Simulation summary

With PBEsol+SOC, we obtain for CaCdZn2O4 (#38) (+1.5% biaxial strain in the (010) plane) a m_e* of 0.19 m_e.
Calculations on SnGe3Si2N8 (Pm) (+2.4% uniaxial strain along [100], other dimensions held) with mBJ yield a m_e* of 0.35 m_e.
Calculations on 2H ε-gallium selenide with PBE+D3 yield a m_e* of 0.10 m_e. In the lab, GaSe (phase not stated) shows an electron mass of 0.5 m_e (in the basal plane, indirect-gap conduction band minimum).
Calculations on BaCaFeH6 (#216) with LDA yield a m_e* of 1.27 m_e.
With PBEsol, we obtain for ScIn3Ga2N6 (Cm) (on the lattice of ScIn3Al2N6) a m_e* of 0.14 m_e.
Calculations on rutile titanium dioxide with PBEsol (remark: doubtful) yield a m_e* of 0.84 m_e. Experiment gives TiO2 (anatase, I41/amd) an electron mass of 1 m_e (smallest effective mass, slightly oxygen-deficient).
With PBEsol, we obtain for La2MgSnO6 (#123) a m_e* of 0.73 m_e.
With r2SCAN, we obtain for YLuSi2O7 (C2/m) (-0.5% biaxial strain in the (100) plane) a m_e* of 0.51 m_e.
Calculations on Al6MoO12 (R-3) (+1.12% shear strain between [11-20] and [1-100]) with SCAN (remark: doubtful) yield a m_e* of 6.69 m_e.
With r2SCAN, we obtain for Cd3ZnHgSeTe4 (#21) a m_e* of 0.07 m_e.
With r2SCAN, we obtain for SnSiO4 (#7) (+3% uniaxial strain along [010], other dimensions held) a m_e* of 0.58 m_e.
Calculations on Li2GaAlO4 (#12) (-1.5% biaxial strain in the (010) plane) with PBE yield a m_e* of 0.48 m_e.
Calculations on Pb2TiZrO6 (#38) with r2SCAN (remark: doubtful) yield a m_e* of 1.07 m_e.
Calculations on Ga3AlO6 (#8) (-1.5% biaxial strain in the (010) plane) with PBEsol yield a m_e* of 0.28 m_e.
With PBEsol, we obtain for HfSiC2 (R3m) (+3% biaxial strain in the (0001) plane) (remark: doubtful) a m_e* of 0.88 m_e.
Calculations on 2H-silver aluminate (+1.5% biaxial strain in the (0001) plane) with PBE+D3(BJ) yield a m_e* of 0.46 m_e.
Calculations on Ag3SnP7 (#11) with PBEsol yield a m_e* of 0.31 m_e.
With r2SCAN, we obtain for Sn2CO6 (#5) a m_e* of 0.34 m_e.
With r2SCAN, we obtain for In3Al5Sb8 (#8) (remark: doubtful) a m_e* of 0.18 m_e.
With LDA, we obtain for cadmium chloride (#136) a m_e* of 0.29 m_e.
With PBE, we obtain for InGaAl2O6 (#146) (+1.6% biaxial strain in the (0001) plane) a m_e* of 0.28 m_e.
With PBEsol, we obtain for lanthanum yttrium oxide (#156) (-0.75% uniaxial strain along [0001]) a m_e* of 0.98 m_e.
Calculations on InGa3P4 (#160) with LDA yield a m_e* of 0.06 m_e.
With LDA, we obtain for antimony selenide (#62) (+0.75% uniaxial strain along [010]) (remark: doubtful) a m_e* of 0.17 m_e. In the lab, unstrained Sb2Se3 (Pnma) shows an electron mass of 2.2 m_e.